Simulation summary

orthorhombic Ta3NiC (space group Cmcm)
functional: r2SCAN meta-GGA
CIE L*: 78
CIE a*: 2
b* coordinate in CIELAB colour space: 8
CIELAB chroma: 8

Sc4AgAu3 (space group R-3m)
functional: r2SCAN meta-GGA
CIE L*: 64
CIE a*: 15
b* coordinate in CIELAB colour space: 4
CIELAB chroma: 16

orthorhombic Ca3InAl (space group Cmcm)
functional: r2SCAN meta-GGA
CIE L*: 81
CIE a*: 4
b* coordinate in CIELAB colour space: 7
CIELAB chroma: 8

cubic TaRh2Cu (space group Fm-3m)
functional: r2SCAN meta-GGA
CIE L*: 74
CIE a*: -4
b* coordinate in CIELAB colour space: -8
CIELAB chroma: 9

tetragonal MnRuIr2 (space group I4/mmm)
functional: r2SCAN meta-GGA
CIE L*: 86
CIE a*: 0.00
b* coordinate in CIELAB colour space: -1
CIELAB chroma: 1

cubic Ni2B (space group Fm-3m)
functional: r2SCAN meta-GGA
CIE L*: 80
CIE a*: 4
b* coordinate in CIELAB colour space: 11
CIELAB chroma: 12

monoclinic La6GeAs3P2 (space group C2/m)
functional: r2SCAN+rVV10
CIE L*: 62
CIE a*: 1
b* coordinate in CIELAB colour space: 3
CIELAB chroma: 3

orthorhombic MgIrGa4 (space group Pmma)
functional: r2SCAN meta-GGA
CIE L*: 81
CIE a*: -2
b* coordinate in CIELAB colour space: 0.00
CIELAB chroma: 2

tetragonal ScTa2Al4 (space group I4/mmm)
functional: r2SCAN meta-GGA
CIE L*: 77
CIE a*: -2
b* coordinate in CIELAB colour space: 0.00
CIELAB chroma: 2

orthorhombic Pt2Cu (space group Pnma)
functional: r2SCAN meta-GGA
CIE L*: 87
CIE a*: 1
b* coordinate in CIELAB colour space: 4
CIELAB chroma: 4

orthorhombic LaIrCuGa5 (space group Imm2)
functional: r2SCAN meta-GGA
CIE L*: 80
CIE a*: 0.00
b* coordinate in CIELAB colour space: 2
CIELAB chroma: 2

CaBi3 (space group P-1)
functional: r2SCAN+rVV10
CIE L*: 83
CIE a*: -1
b* coordinate in CIELAB colour space: 3
CIELAB chroma: 3